formula	symmetry	system	functional	remark	result
monoclinic Ga<sub>2</sub>O<sub>3</sub>	-	gallium-site chromium, charge +2, spin 1/2, on the Ga site with 4 O at a mean 1.84 Å, about Cs symmetry, nucleus: Ga with 4 O at 1.82 to 1.92 Å, 3.06 Å from the atom with the most spin, mean of 2 alike	r2SCAN on HSE06 geometries	the isotropic part lacks core polarization; in a test radical the isotropic part was over 25% off the all-electron value	⁶⁹Ga isotropic hyperfine coupling 53.9 MHz; ⁶⁹Ga anisotropic hyperfine parameter b (A∥ = a + 2b) 3.69 MHz
delta-Ni<sub>3</sub>Sb	-	with the a axis shorter than b	RPBE	not checked against measurements	Fermi surface area (both spin channels included) 33.3 Å⁻²; ⟨v<sub>F</sub>⟩ 3.86 ×10⁵ m/s; Fermi-level DOS per atom 0.828 states/(eV atom)
transition state for gas-phase oxidative addition of H2O to PtCl2(CO)2 to give PtH(OH)Cl2(CO)2	-	on the singlet potential energy surface	ωB97X-D3(BJ)	-	length of the breaking O–H bond 1.45 angstrom; bond order (Mayer) of the O–H bond undergoing cleavage 0.31; r(Pt–O) for the bond being formed 2.03 angstrom; MBO of the forming Pt–O bond 0.65; r(Pt–H) for the bond being formed 1.61 angstrom; MBO of the forming Pt–H bond 0.58
W	Im-3m	interstitial N at the 1/2⟨111⟩ edge dislocation, Burgers vector 1/2⟨111⟩, line along ⟨112⟩, glide plane (110), one defect per 7.7 Å of line	PBEsol	-	shortest bond length of N at the dislocation core 2.05 angstrom; Löwdin atomic charge of N at the dislocation core -0.64 e; core-centre distance of the minimum-energy site 2.4 angstrom; ΔV/V (Voronoi) of its most favorable site in the clean core 11.0 %
Cl on O's site in amorphous In-Ga oxide (In:Ga = 1:5)	-	at an O site originally bonded to Ga at 1.89 Å, Ga at 1.93 Å, Ga at 2.06 Å, Ga at 2.28 Å	HSE06	a learned potential made the glass; not checked against measurements; one site in one model; includes a lasting rearrangement of the glass; a lower form of another sort isn't counted	(+/−) defect level below the bottom of the conduction band -0.66 eV
amorphous Al<sub>2</sub>O<sub>3</sub> surface at a coverage of 7.2 OH per nm²	-	surface O atom (bonded to 2 Al; 4.9 Å below the adsorbate-free surface's top heavy atom) beside reacted MoF6 (split into F5MoO (with O from the slab, with no bond to the surface) and F (on Al)), coverage 0.90 per nm²	r2SCAN ΔSCF on r2SCAN+rVV10 geometries	its lab check passed, but had no case like this; one small patch, and a learned potential made the glass; the surface is metastable, as it has a lower form; includes a rearrangement of the slab; other products may be lower	O 1s BE (vs. E<sub>vac</sub> of the adsorbate-free surface, one-point calibration to experiment) 534.51 eV; ΔE<sub>B</sub>(O 1s) relative to the substrate line -1.52 eV; initial-state contribution to the substrate-referenced oxygen 1s binding-energy shift -1.47 eV; relaxation contribution to the O 1s chemical shift with respect to the substrate peak -0.05 eV
a-In-Ga-O (cation ratio In:Ga = 1:2)	-	O atom (bonded to 1 In and 2 Ga at 1.82 to 2.28 Å), defect-free, quenched sample 1	r2SCAN with semicore states	such values missed their lab check; a learned potential made the glass	nuclear quadrupole coupling constant C_Q of ¹⁷O 5.25 MHz
a free-standing (100) film of 5 cation layers cut from rutile (P42/mnm) SnO2	-	bare	r2SCAN+rVV10	the same calculation in HSE06 missed its lab check; the k-mesh can miss a band edge	ionization energy from the bulk VBM averaged over both surfaces 8.38 eV
diffusive transport of hydrogen along the Σ3[1-10](111) symmetric tilt GB in molybdenum (bcc)	-	-	r2SCAN	this method missed its lab check	activation enthalpy of diffusion in the [1-10] direction, including any defect formation enthalpy 0.58 eV; activation enthalpy of diffusion in the [11-2] direction, including any defect formation enthalpy 0.59 eV; activation energy difference relative to bulk diffusion, along the easiest direction 0.41 eV; lowest grain-boundary diffusion activation energy relative to bulk, including the segregation energy -0.52 eV
adsorption system of SiH<sub>3</sub>Cl on hydroxylated HfO<sub>2</sub>(-111) (monoclinic phase), 2.3 terminal and 2.3 bridging OH nm^-2	-	coverage 0.76 per nm², reacted: split into SiH3 (on Hf and O) and Cl (on Hf), 1 Si-Cl bond opened	r2SCAN+rVV10	not checked against measurements; other products may be lower	reactive chemisorption energy, gas-phase reference (negative = exothermic) -1.84 eV
wurtzite Zn0.67Mg0.33O with Hf on 2.08% of the cation sites and compensating vacancies on 2.08% of the cation sites	-	stress-free, one quasi-random Zn30Mg16HfO48 cell	LDA	not checked against measurements	piezoelectric coupling coefficient k<sub>t</sub>^2 20.9 %
splitting of surface-bound CHNH into surface-bound CH and NH on the Si-terminated (210) face of TiSi (b shortest, a longest)	-	-	r2SCAN+rVV10//rev-vdW-DF2	the same calculation in rev-vdW-DF2 missed its lab check	activation barrier relative to the adsorbed reactant 0.87 eV
gas-phase dissociation MoO2Cl(OEt)⁺ → MoO2Cl⁺ + OEt	-	-	ωB97M-V//ωB97X-D3(BJ)	not checked against measurements; a structure keeps a stray imaginary mode; the ion is at best metastable	reaction energy for dissociation at 0 K 3.06 eV
(111) surface of germanium with every outermost atom terminated by a single hydrogen atom	-	etch step (*Ge)GeHCl2 + HF(g) → *GeH + GeHCl2F(g) (HF breaking the last Ge-Ge back bond), 1.25 nm² cell	transition-state theory on rev-vdW-DF2//r2SCAN+rVV10	r2SCAN+rVV10 missed its lab check on barriers	log10 of the reaction rate per free site in s⁻¹ from the gas phase at 1 Torr and 25 °C -24.2; log10 of the reaction rate per free site in s⁻¹ from the gas phase at 1 Torr and 250 °C -12.6; log10 of the reaction rate per free site in s⁻¹ from the gas phase at 1 Torr and 600 °C -6.3; log10(k/s⁻¹) for barrier crossing from the adsorbed state at 25 °C -19.0; log10(k/s⁻¹) for barrier crossing from the adsorbed state at 250 °C -5.9
argutite (GeO<sub>2</sub>)	-	vacant oxygen site, charge +1, spin 1/2, about C2v symmetry, nucleus: O with 3 Ge at 1.88 to 1.90 Å, 1.9 Å from the atom with the most spin, mean of 4 alike	r2SCAN on HSE06 geometries	this charge is never the stable one; in a test radical the isotropic part was over 25% off the all-electron value	isotropic hyperfine interaction with the oxygen-17 nucleus -44.9 MHz; anisotropic ¹⁷O hyperfine coupling constant b (A∥ = a + 2b) -5.22 MHz
gas-phase dissociation Sc(vinyl)Cl2 → Sc(vinyl)Cl + Cl	-	-	PBE0-D3(BJ)//ωB97X-D3(BJ)	not checked against measurements	bond dissociation energy (BDE) at 0 K 5.21 eV
interstitial O in amorphous In-Ga-Zn-O with an In:Ga:Zn atomic ratio of 1:4:1	-	at a site where it rests at charge 0 as a peroxide ion, with O bonded to Ga at 1.85 Å, and O bonded to Ga at 1.87 Å, Ga at 2.26 Å, Fermi level at the conduction band minimum, against ½O2	DD-PBE0	a learned potential made the glass; not checked against measurements, and a related check on crystals missed; one site in one model	charged-state formation energy (q = 0) 1.02 eV
surface reaction BHCl<sub>2</sub>_ads → BHCl_ads + Cl_ads on single-crystal Ru(0001)	-	-	harmonic transition-state theory on rev-vdW-DF2	this method missed its lab check on barriers	log10 k<sub>fwd</sub> (s⁻¹) at 200 °C 12.0; log10 k<sub>fwd</sub> (s⁻¹) at 300 °C 12.2; log10 k<sub>fwd</sub> (s⁻¹) at 400 °C 12.3; log10(k<sub>rev</sub>/s⁻¹) at 300 °C, per site at unit coverages 5.3; log10 of the reactive sticking probability at 300 °C 0.0
first transition state for H<sub>3</sub>PO<sub>4</sub>-assisted hydrolysis of the Si–N bond in the silicon nitride cluster model Si(NHSiH<sub>3</sub>)(NH<sub>2</sub>)<sub>2</sub>-NH<sub>2</sub> in aqueous solution	-	3 further explicit waters, etchant at 1 mol/L, associative path; at this point: Si-O forms	ωB97M-V/SMD//B3LYP-D4	-	WBI of the Si–N bond to the leaving group 0.77; intrinsic atomic orbital partial charge on the central silicon atom 1.74 e; IAO partial charge of the leaving nitrogen atom -0.98 e; Si-O Wiberg bond order (forming bond) 0.18
CoH(PF3)4 adsorbed on Si-terminated CoSi2(111)	-	-	optB88-vdW//rev-vdW-DF2	the same calculation in rev-vdW-DF2 missed its lab check	adsorption energy E<sub>ads</sub> (negative = bound) -0.75 eV; E<sub>f</sub> (vs. Co(s), HF(g), PH<sub>3</sub>(g), H<sub>2</sub>(g)) -8.95 eV
gas-phase dissociative electron attachment e⁻ + Si(OH)(OEt) → Si(OH)⁻ + OEt	-	-	CCSD(T)//ωB97X-D3(BJ)	not checked against measurements; a structure keeps a stray imaginary mode	reaction threshold energy from thermochemistry at 0 K 4.44 eV
single gas-phase pair of neutral Si and K atoms	-	lowest electronic state found, relative to the separate atoms	scalar-relativistic CCSD(T)	not checked against measurements	pair interaction energy at an interatomic distance of 0.45 Å 885.2 eV; pair interaction energy at an interatomic distance of 0.5 Å 658.1 eV; pair interaction energy at an interatomic distance of 0.6 Å 392.5 eV; pair interaction energy at an interatomic distance of 0.7 Å 254.9 eV; pair interaction energy at an interatomic distance of 0.8 Å 175.8 eV; pair interaction energy at an interatomic distance of 0.9 Å 122.9 eV
a-In-Zn-O (cation ratio In:Zn = 1:1)	-	In atom (bonded to 6 O; 3.96 Å from the defect) at an O vacancy (charge 0; the missing O was bonded to 2 In and 2 Zn; nearest metals Zn at 1.6 Å, In at 2.0 Å, Zn at 2.1 Å, In at 2.3 Å and Zn at 3.4 Å)	HSE06 on r2SCAN geometries	such values missed their lab check, which had only other elements; a learned potential made the glass; it may ionize in a larger cell	¹¹⁵In quadrupole coupling C_Q (eQV_zz/h) -162 MHz
Si(111) slab with the remaining surface sites capped by H atoms	-	reaction CH3* + H* → CH4(g) (recombinative desorption) at two neighbouring top atoms (Si-CH3 and Si-H), 1.15 nm² cell	r2SCAN+rVV10	-	change in the slab's outward dipole per supercell on going from the initial surface to the saddle point 0.13 e Å; TS partial charge on the reacting H atom (Hirshfeld partitioning) 0.02 e; TS partial charge on the reacting C atom (Hirshfeld partitioning) -0.15 e
a parallel bilayer of WS2 on MoS2 sliding from AbA BcB to AbA CaC stacking	-	sites lettered from the bottom, anions in capitals, strained to a common lattice	LDA	not checked against measurements; the LDA lacks long-range dispersion	AbA CaC interlayer binding energy 12.56 meV/Å^2
4H-SiC	P63mc	O on C's site next to O on C's site, 4H polytype, charge +1, spin 1/2, on the hexagonal site of C and the hexagonal site of C, about C1 symmetry, nucleus: Si with 4 C at 1.87 to 1.88 Å, 3.01 Å from the atom with the most spin	PBEsol on HSE06 geometries	this charge is never the stable one	net spin within the atom's Voronoi cell 0.029 electrons
oxygen vacancy near the a-ZrO<sub>2</sub>/a-Al<sub>2</sub>O<sub>3</sub> interface	-	0.1 Å into the amorphous Al2O3 from interface 1, total charge +1, reaction: H in the O vacancy → the vacancy + H on a nearby anion	r2SCAN + transition-state theory with a kT/h prefactor	one path at one site in one model; an end point may not be fully relaxed; the reactants have a lower arrangement; not checked against measurements	log10 of the zero-point-energy-corrected forward reaction frequency in Hz (s⁻¹) at 125 °C -12.4; log10 of the zero-point-energy-corrected forward reaction frequency in Hz (s⁻¹) at 400 °C -1.8
transition state of the gas-phase oxidative addition MoCp2 + NH3 → MoH(NH2)Cp2	-	triplet path	ωB97X-D3(BJ)	-	length of the breaking N–H bond 1.42 angstrom; bond order (Mayer) of the N–H bond undergoing cleavage 0.40; r(Mo–N) for the bond being formed 2.11 angstrom; MBO of the forming Mo–N bond 0.51; r(Mo–H) for the bond being formed 1.73 angstrom; MBO of the forming Mo–H bond 0.55
gaseous W(NtBu)(NMe2)2	-	name: (tert-butylimido)bis(dimethylamido)tungsten	ωB97M-V without VV10//ωB97X-D3(BJ)	not checked against measurements	isotropic static electronic polarizability 27.5 Å^3
SiOCN glass (H atomic fraction 11%, model stoichiometry Si<sub>40</sub>O<sub>40</sub>N<sub>18</sub>C<sub>10</sub>H<sub>14</sub>)	-	reaction Si-C + H2O → Si-OH + H-C of one molecule with one Si-C bond, at one 1.88 Å bond picked as typical, with the attacked Si bonded to 2 O, 1 N and 1 C, and the leaving C to 2 H and 2 Si at angles of 106°, 106° and 129° to the bond, in the product	r2SCAN+rVV10	the glass is a bond-switching model	net charge on the attacked Si by Bader partitioning 3.21 e; partial charge (Bader) on the leaving C -0.75 e; Bader charge on the O atom of the molecule -1.50 e; net Bader charge on the transferring H 0.05 e
Cu	Fm-3m	Os on Cu's site at the 1/2⟨110⟩ edge dislocation, Burgers vector 1/2⟨110⟩, line along ⟨112⟩, glide plane (111), one defect per 8.7 Å of line	PBEsol	-	shortest bond length of Os at the dislocation core 2.49 angstrom; Löwdin atomic charge of Os at the dislocation core -0.55 e; core-centre distance of the minimum-energy site 4.3 angstrom; ΔV/V (Voronoi) of its most favorable site in the clean core 5.9 %
TiF<sub>4</sub> + SiH<sub>3</sub> → TiF<sub>3</sub> + SiH<sub>3</sub>F (abstraction, gas phase)	-	-	PW6B95-D3(BJ)//ωB97X-D3(BJ)	the same calculation in ωB97M-V missed its lab check on transition metals' reaction enthalpies	molar reaction enthalpy Δ<sub>r</sub>H at T = 298 K -84.7 kJ mol⁻¹